Computed values

compound; symmetry; case; theory; remark; result; expt.
ThCo₂Sn₂ intermetallic; P4/nmm; spins alternating (110) planes; GGA-PBEsol; -; "mean density of states in a window of roughly ±0.2 eV centred on E_F 0.889 states/eV per atom; near-E_F spin polarization 2.56 %; maximum spin magnetic moment on a single atom 0.668 Bohr magnetons; E − E(FM start) 0.00 meV per Co atom"; -
MnFe₃ intermetallic; Pm3̄m; -; GGA-PBEsol; doubtful; "mean density of states in a window of roughly ±0.2 eV centred on E_F 1.593 states/eV per atom; mean magnitude of the group velocity on the Fermi surface 2.835 10⁵ m/s; Voigt–Reuss–Hill shear modulus 171.5 GPa; aggregate Young's modulus Y (VRH) 436.1 GPa; elastic stiffness constant C11 447.8 GPa; elastic stiffness constant C12 253.5 GPa"; -
BaTiO₃ (barium titanium oxide); R3̄; -; PBE0; -; calculated lowest direct bandgap 5.941 eV; BaTiO3 (P4mm): smallest direct gap = 3.05 eV (298 K, optical absorption)
InAlO₃ (indium aluminum oxide); R3m; -1.5% biaxial strain in the (10-10) plane; GGA-PBE; -; "lattice parameter c 17.88 Å; density ρ 5.694 g/cm3; mean NN distance 1.940 Å; minimum distance from Al to its nearest neighbors 1.878 Å; d_max from Al to its first coordination shell 1.903 Å; ε_⊥ (normal to the (101̄0) plane) 1.423 %"; -
Mg₂ZrTiO₆ (magnesium zirconium titanium oxide); Amm2; -; SevenNet-l3i5 (machine-learned potential); without LO-TO splitting; highest-frequency Γ mode without LO–TO splitting 861 cm⁻¹; -
ScLuTa₂O₈ (scandium lutetium tantalum oxide); P2; -; GGA-PBE; -; E_form -3.2 eV atom⁻¹; -
GaS (gallium sulfide); R3m; -; r2SCAN+D3(BJ); -; hole effective mass m_h* harmonically averaged over directions 0.424 m_0; -
Hf₂NbTiO₈ (hafnium niobium titanium oxide); P4̄2m; +0.75% biaxial strain in the (001) plane; GGA-PBEsol; doubtful: the cells may be in different spin or electronic states, so their differences needn't come from the stated change; mean atomic volume 11 Å3/atom; -
Hg₄P (mercury phosphide); R3̄m; -; PET-OMat-S (machine-learned potential); "doubtful: it relaxed to a cell whose proportions differ from the given one's by over 8%; without LO-TO splitting"; highest-frequency Γ mode without LO–TO splitting 96 cm⁻¹; -
ordered Mg₀.₅Zn₀.₅O; Pmn2₁; +1% uniaxial strain along [010]; PET-OMat-S (machine-learned potential); -; "elastic strain energy 0.265 meV per atom; uniaxial stress (tension positive) 0.676 GPa"; -
ordered Sn₀.₂₅Si₀.₂₅Ge₀.₅; P3m1; -2.4% uniaxial strain along [11-20]; r²SCAN; without LO-TO splitting; highest-frequency Γ mode without LO–TO splitting 387 cm⁻¹; -
GaTe (gallium telluride); P6₃/mmc; on the lattice of GaSe; PBE+D3(BJ); -; "elastic stiffness constant C33 126.6 GPa; elastic stiffness constant C44 26.13 GPa; Poisson's ratio ν_H in the Hill approximation 0.298"; -
Na₆CO; P6̄m2; -; GGA-PBEsol; -; calculated energy band gap 0.0 eV; -
rock-salt CsCl; Fm-3m; +2% biaxial strain in the (001) plane; GW (G0W0 from PBE); -; calculated energy band gap 7.5 eV; unstrained CsCl (CsCl type, Pm-3m): band gap = 8.3 eV (mostly low-temperature values)
HfGeSi2O8; Pmmm; +2.4% uniaxial strain along [100]; GGA-PBE; -; conduction-band effective mass 0.37 m_0; -
CuSrH3; Pm-3m; -; PET-OMat-S (machine-learned potential); without LO-TO splitting; highest-frequency Γ mode without LO–TO splitting 976 cm⁻¹; -
NiGe₂ (nickel germanide); Cmce; -; r²SCAN; -; E_form -0.1 eV atom⁻¹; -
PtCoSi; F-43m; -; revPBE; -; "mean density of states in a window of roughly ±0.2 eV centred on E_F 0.491 states/eV per atom; mean magnitude of the group velocity on the Fermi surface 5.878 10⁵ m/s"; -
BiTaF8; Cmmm; at 1.5 GPa; DFT-LDA; -; conduction-band effective mass 1.07 m_0; -
BaSrPb₂O₆ (barium strontium lead oxide); P4/mmm; -; r²SCAN; -; mean atomic volume 15 Å3/atom; -
CdS (cadmium sulfide); P3m1; -; r²SCAN; -; hole effective mass m_h* harmonically averaged over directions 0.370 m_0; CdS (wurtzite, P63mc): hole mass = 0.8 m_e
BaCaF2Cl2; P4mm; -; DFT-LDA; -; "elastic stiffness constant C13 51.06 GPa; elastic stiffness constant C33 90.96 GPa; elastic stiffness constant C44 26.18 GPa; Poisson's ratio ν_H in the Hill approximation 0.315; longitudinal wave velocity of the polycrystalline aggregate 4.817 km s⁻¹; shear sound speed (polycrystalline) 2.503 km s⁻¹"; -
AgCu₅Sn₂ intermetallic; Pm; -0.75% uniaxial strain along [100]; PET-OMAD-S (machine-learned potential); -; mean atomic volume 15 Å3/atom; -
Na₂CaOF₂; P4/mmm; -; PET-MAD-S 1.6+D3(BJ) (machine-learned potential); -; mean atomic volume 16 Å3/atom; -
Ga₃As₂Sb; P3m1; on the lattice of In3As2Sb; SevenNet-l3i5 (machine-learned potential); -; "Voigt–Reuss–Hill shear modulus 21.49 GPa; aggregate Young's modulus Y (VRH) 46.65 GPa; elastic stiffness constant C11 48.32 GPa; elastic stiffness constant C12 4.99 GPa; elastic stiffness constant C13 2.42 GPa; elastic stiffness constant C33 52.44 GPa"; -
SbNi₂AlO₆; R3; -; PET-OMat-S (machine-learned potential); -; mean atomic volume 10 Å3/atom; -
In₂GeSiO₇; Cm; +1.5% biaxial strain in the (001) plane; GGA-PBE; -; conduction-band effective mass 0.28 m_0; -
ScAlPAs; Pmn2₁; -; PET-OMat-S (machine-learned potential); -; bulk elastic modulus 63 GPa; -
cubic CaNbO₃; -; on the lattice of SrNbO3; GGA-PBE; -; "mean NN distance 2.200 Å; mean distance d_avg of the 12 nearest atoms from the Ca site 2.873 Å"; -
BaLaAlO₄ (barium lanthanum aluminum oxide); I4mm; -; SevenNet-0 (machine-learned potential); without LO-TO splitting; highest-frequency Γ mode without LO–TO splitting 548 cm⁻¹; -
Cs₃BrI₂; C2/m; -; PBE+D3(BJ); -; conduction-band effective mass 0.30 m_0; -
PrBiSe₂Cl₂; P4mm; -; SevenNet-0+D3(BJ) (machine-learned potential); -; mean atomic volume 25 Å3/atom; -